## Ag₂MgSe₄Si (No. 121)
r²SCAN+rVV10 results
ρ: 4.89 g/cm³
energy relative to the most stable decomposition products: 55 meV per atom
cohesive energy: 3.55 eV/atom

## F₃Y (No. 165)
DFT-r2SCAN results
ρ: 5.28 g/cm³
energy relative to the most stable decomposition products: 27 meV per atom
cohesive energy: 6.15 eV/atom
experimental value: F3Y (Pnma): density = 5.069 g/cm³, cohesive energy = 6.14 eV per atom (heats of formation)

## LiTiZn₂ (No. 225)
DFT-r2SCAN results
ρ: 5.29 g/cm³
energy relative to the most stable decomposition products: 117 meV per atom
cohesive energy: 2.42 eV/atom
electronic density of states at the Fermi level N(E_F): 0.43 per eV per atom

## CaO₈Sc₄Y (No. 31)
DFT-r2SCAN results
ρ: 4.42 g/cm³
energy relative to the most stable decomposition products: 32 meV per atom
cohesive energy: 6.87 eV/atom
electronic density of states at the Fermi level N(E_F): 0.14 per eV per atom

## Hf₂Sb₂Ta (No. 139)
DFT-r2SCAN results
ρ: 11.84 g/cm³
cohesive energy: 5.59 eV/atom
electronic density of states at the Fermi level N(E_F): 0.417 per eV per atom

## Ba₂Sn (No. 62)
r²SCAN+rVV10 results
ρ: 5.02 g/cm³
energy relative to the most stable decomposition products: -63 meV per atom
cohesive energy: 3.41 eV/atom

## Si₄SrY₃ (No. 59)
DFT-r2SCAN results
ρ: 4.20 g/cm³
energy relative to the most stable decomposition products: 24 meV per atom
cohesive energy: 4.89 eV/atom
electronic density of states at the Fermi level N(E_F): 0.45 per eV per atom

## MnFe4Co2Al (Pmma)
DFT-r2SCAN results
ρ: 7.37 g/cm³
energy relative to the most stable decomposition products: 22 meV per atom
cohesive energy: 4.57 eV/atom
electronic density of states at the Fermi level N(E_F): 0.42 per eV per atom

## NaSr2YMg8N8 (C2/m)
DFT-r2SCAN results
ρ: 3.62 g/cm³
energy relative to the most stable decomposition products: 68 meV per atom
cohesive energy: 3.92 eV/atom

## AsGaGe₁₅Hf₇O₄₈ (No. 1)
DFT-r2SCAN results
ρ: 5.47 g/cm³
energy relative to the most stable decomposition products: 99 meV per atom
cohesive energy: 5.67 eV/atom

## calcite-type BCrO₃
DFT-r2SCAN results
ρ: 4.26 g/cm³
energy relative to the most stable decomposition products: -35 meV per atom
cohesive energy: 6.16 eV/atom

## CsSi₂Ta₈Te₈ (No. 83), NSP calculation
r²SCAN+rVV10 results
ρ: 8.60 g/cm³
cohesive energy: 5.78 eV/atom
electronic density of states at the Fermi level N(E_F): 0.131 per eV per atom

## As₄Cs₂Sc₅Te₆Th₃ (No. 166)
DFT-r2SCAN results
ρ: 6.34 g/cm³
cohesive energy: 4.70 eV/atom
electronic density of states at the Fermi level N(E_F): 0.363 per eV per atom

## NbPdTa₁₀ (No. 65)
DFT-r2SCAN results
ρ: 15.40 g/cm³
energy relative to the most stable decomposition products: 17 meV per atom
cohesive energy: 7.57 eV/atom
electronic density of states at the Fermi level N(E_F): 0.86 per eV per atom

## PbLu6Bi9Te24 (R3m)
r²SCAN+rVV10 results
ρ: 7.53 g/cm³
energy relative to the most stable decomposition products: 39 meV per atom
cohesive energy: 3.56 eV/atom
electronic density of states at the Fermi level N(E_F): 0.26 per eV per atom

## Ag₆As₆GdNaO₂₄Sr₄ (No. 2)
DFT-r2SCAN results
ρ: 5.39 g/cm³
energy relative to the most stable decomposition products: 42 meV per atom
cohesive energy: 4.51 eV/atom

## Fe₂Mn₃ (No. 166)
DFT-r2SCAN results
ρ: 6.80 g/cm³
energy relative to the most stable decomposition products: 157 meV per atom
cohesive energy: 3.65 eV/atom
electronic density of states at the Fermi level N(E_F): 0.74 per eV per atom

## Rh (No. 38)
DFT-PBEsol results
ρ: 12.32 g/cm³
energy relative to the most stable decomposition products: 79 meV per atom
electronic density of states at the Fermi level N(E_F): 1.29 per eV per atom
experimental value: Rh (Fm-3m): density = 12.41 g/cm³ (at STP)

## Cl₄HgLi₂ (No. 74)
r²SCAN+rVV10 results
ρ: 3.92 g/cm³
energy relative to the most stable decomposition products: 23 meV per atom
cohesive energy: 2.87 eV/atom

## BrCs₂ (No. 136)
DFT-r2SCAN results
ρ: 2.80 g/cm³
cohesive energy: 2.19 eV/atom
electronic density of states at the Fermi level N(E_F): 0.44 per eV per atom

## Hf₁₃N₁₆Ta₃ (No. 221)
DFT-r2SCAN results
ρ: 14.05 g/cm³
cohesive energy: 7.44 eV/atom
electronic density of states at the Fermi level N(E_F): 0.291 per eV per atom

## B₁₄Hf₂In₁₁O₄₂Tl (No. 148)
DFT-r2SCAN results
ρ: 5.73 g/cm³
energy relative to the most stable decomposition products: 14 meV per atom
cohesive energy: 5.94 eV/atom

## ordered CsMo₃Te₁.₅Se₁.₅ (No. 174)
r²SCAN+rVV10 results
ρ: 6.29 g/cm³
energy relative to the most stable decomposition products: 10 meV per atom
cohesive energy: 4.52 eV/atom
electronic density of states at the Fermi level N(E_F): 0.03 per eV per atom

## Sc4Mg23 (F-43m)
DFT-r2SCAN results
ρ: 1.98 g/cm³
energy relative to the most stable decomposition products: 34 meV per atom
cohesive energy: 2.04 eV/atom
electronic density of states at the Fermi level N(E_F): 0.50 per eV per atom